First-principles data

We ran rVV10 on a sheet of Ca2FeO3Br (P4/nmm) (2 layers) (remark: not the ground state) and found that its vacuum work function is 5.1 eV.
We ran TM on a neutral yttrium vacancy defect in YSc2ZrSb2 (I4mm) (30-site supercell) and found that its DOS within ~0.4 eV of EF is 1.082 states/eV per atom.
We ran PET-OMAD-S (machine-learned potential) on Ca2YZn3 (P4/mmm) and found that its C44 is 34.84 GPa, its VRH Poisson's ratio is 0.241, its aggregate compressional wave velocity VP is 4.273 km/s, its transverse acoustic velocity vT in polycrystalline form is 2.497 km/s and its Debye temperature from elastic constants is 290.2 K.
When the (100) surface of Fe4Co3Pd (I4/mmm) (7.7 Å film) is calculated with HSE06 hybrid DFT (remark: doubtful: it includes the strain energy of another functional's geometry), the surface energy per unit area is 2.2 J m-2.
We ran HSE06 hybrid DFT on Sr2LuBiO6 (C2/m) and found that its calculated largest energy gap near the Fermi level is 3.564 eV and its calculated HOMO-LUMO gap is 3.564 eV.
When the zinc blende cadmium(II) selenide (110) surface (10.8 Å thick) is calculated with PBE0@PBE, the calculated E_gap is 2.7 eV. Measurements on bulk CdSe (sphalerite, F-43m) find a band gap of 1.7 eV (300 K, direct).
We ran HSE06 hybrid DFT on a neutral Pt vacancy in HfFe4Pt (F-43m) (24-atom cell) and found that its DOS within ~0.4 eV of EF is 0.479 states/eV per atom, its spin polarization near the Fermi level is -28.45 % and its highest spin moment of any atom is 3.038 μB.
We ran r2SCAN meta-GGA on Zr2PdNi3In2 (P-4m2) and found that its DOS within ~0.4 eV of EF is 0.674 states/eV per atom.
We ran SG4 on the Ti2TaCu6 (10-10) surface (P6/mmm) (12.6 Å thick) and found that its calculated E_gap is 0.0 eV.
When neutral rhodium on the titanium site in Ti6Rh7Al16 (Fm-3m) (29-atom supercell, elemental reference states) is calculated with vdW-DF2, the defect formation enthalpy ΔHf is -0.5 eV.
We ran r2SCAN meta-GGA on Ba3Ti2InO9 (P-3m1) and found that its DOS within ~0.4 eV of EF is 0.455 states/eV per atom, its spin polarization near the Fermi level is -45.09 % and its highest spin moment of any atom is 0.234 μB.
We ran DFT-LDA on NbMo3Se6Te2 (P1) and found that its DOS within ~0.4 eV of EF is 0.335 states/eV per atom.
When a substitutional boron impurity at the nitrogen site in antiperovskite Cr3PtN (1/8 substitution) is calculated with HSE06 hybrid DFT, the DOS within ~0.4 eV of EF is 0.446 states/eV per atom, the spin polarization near the Fermi level is 31.84 % and the highest spin moment of any atom is 3.200 μB.
When a (11-20) slab of BaMoF6 (film thickness ~11 Å, plane indexed on the ordered lattice, H replacing the outermost F atoms) is calculated with HISS, the highest spin moment of any atom is 1.294 μB.
When the Mg5Rh6Sn (010) surface (Cmmm) (6.6 Å thick) is calculated with r2SCAN meta-GGA, the mean distance to the closest neighbouring atom is 2.646 angstrom, the z_max − z_min of the slab's atomic positions is 4.643 angstrom and the min. internuclear distance is 2.595 angstrom.
We ran HSE06 hybrid DFT on the (010) surface of Ga2Al2PSb3 (Cm) (4.2 Å film) and found that its calculated minimum direct band gap is 2.149 eV.
When a substitutional phosphorus impurity at the bismuth site in CaMg2AsBi (P3m1) (1/9 substitution) is calculated with HSE06 hybrid DFT, the calculated largest energy gap near the Fermi level is 1.317 eV and the calculated HOMO-LUMO gap is 1.317 eV.
We ran r2SCAN meta-GGA on Sn substituting for Cu in stannite Cu2ZnGeS4 (I-42m) (1 in 10) and found that its substitutional energy is 2.8 eV.
We ran r2SCAN meta-GGA on CoAg (P3m1) and found that its magnetization M is 0.9 μB/atom.
When a substitutional germanium impurity at the phosphorus site (next to 1 Ga and 3 In) in InGa2P3 (Pmn2_1) (1/12 substitution) is calculated with DFT-LDA, the substitutional energy is 1.4 eV.
We ran GGA-PBEsol on a substitutional bismuth impurity at the calcium site in tilasite (CaMgAsO4F) (1/4 substitution) and found that its substitutional energy is 6.4 eV.
We ran r2SCAN meta-GGA on a (110) slab of NpSe (neptunium monoselenide) (Fm-3m) (10.1 Å thick) (remark: doubtful: the cell isn't fully relaxed) and found that its surface energy per unit area is 0.7 J m-2.
When a neutral hydrogen vacancy defect in a sheet of H3OBr (35-site supercell) is calculated with DFT-LDA, the total magnetization of the cell is 1 μB and the highest spin moment of any atom is 0.624 μB.
When the (110) surface of Nb2VMo (Fm-3m) (11.2 Å film) is calculated with HSE06 hybrid DFT, the calculated E_gap is 0.0 eV.